Calculated properties

(Mg, Ta) co-doped layered hexagonal GaN with 4.17% Mg and 2.08% Ta on the cation sites, layers held flat, stress-free, Ga₄₅Mg₂TaN₄₈ SQS supercell, one configuration by PBEsol (remark: not checked against measurements) => total energy relative to the wurtzite structure 411.5 meV per formula unit